DFT results

PET-OMat-S (machine-learned potential) gives monoclinic ordered Ta₀.₅Nb₀.₅P [C2] (Imm2 ordered phase) an energy per atom referenced to the Pc-ordered phase with 38% unlike pairs of 0.693 meV per atom.